Calculated properties

Within r2SCAN, Li4SrYb2P4 [Immm] is found to have a site moments (Yb) of 0.19 μB.
VFeZn [I4mm] was studied in r2SCAN, where its site moments (V) equals -1.73 μB, its site moments (Fe) equals 2.57 μB and its site moments (Zn) equals -0.04 μB.
LiCoScF6 [P-31c] was studied in r²SCAN+U, where its site moments (Co) equals 2.65 μB and its site moments (F) equals 0.03 μB.
Within r2SCAN, HfTaCo4 [F-43m] is found to have a site moments (Hf) of -0.16 μB, a site moments (Ta) of -0.11 μB and a site moments (Co) of 1.40 μB.
Na2NiMn2O6 [C2/m] was studied in r²SCAN+U, where its site moments (Ni) equals -1.65 μB and its site moments (Mn) equals 2.67 μB.
Fe2Pd5Au2 [C2/m] was studied in r2SCAN, where its site moments (Fe) equals 3.49 μB and its site moments (Au) equals 0.06 μB.
Within r2SCAN, Y2AgC [P21/m] is found to have a site moments (Ag) of 0.06 μB and a site moments (C) of -0.05 μB.
Rb2KAcF8 [I-4m2] was studied in r2SCAN, where its site moments (F) equals 0.26 μB.